{"formula": "RuCl2(CO)3 adsorbed on Ru(0001) precovered with 9.8 H per nm²", "case": "1.02 nm² cell", "xc": "r²SCAN+rVV10//rev-vdW-DF2", "remark": "the same calculation in rev-vdW-DF2 missed its lab check on clean surfaces", "chemisorption or physisorption energy (negative if bound) [eV]": -4.11}
{"formula": "BuSH adsorbed on bare β-Mo2N(001)", "case": "coverage 0.69 per nm², intact", "xc": "r²SCAN+rVV10", "remark": "this method missed its lab check; the surface is metastable, as it has a lower form; at best metastable, as a reacted form is lower in r2SCAN+rVV10", "E_slab+ads − E_slab − E_ads,free [eV]": -1.63}
{"formula": "dicobalt hexacarbonyl tert-butylacetylene adsorbed on dried amorphous SiO2, with strained, exposed Si and 1.4 free OH per nm²", "case": "coverage 0.69 per nm², intact", "xc": "RPBE-D3//r²SCAN+rVV10", "remark": "the same calculation in r2SCAN+rVV10 missed its lab check; one small patch, and a learned potential made the glass; the surface is metastable, as it has a lower form", "E_slab+ads − E_slab − E_ads,free [eV]": -0.68}
{"formula": "ZrCl4 adsorbed on Si(100)-(2×1), with one NH2 and one H on each dimer, and every NH2 on the same side of the row", "case": "coverage 0.85 per nm², intact", "xc": "ωB97M-V//r²SCAN+rVV10", "remark": "not checked against measurements", "E_slab+ads − E_slab − E_ads,free [eV]": -2.03}